First-principles data

## ScAl (Pm-3m), Ru on Al's site
DFT (r2SCAN) results
Ru Bader charge: -2.25 e
magnetic moment on the Ru atom: 0 μB
relaxation volume ΔV$_{rel}$: -6.6 Å3
shortest ruthenium-scandium distance: 2.85 Å
shortest ruthenium-aluminum distance: 3.36 Å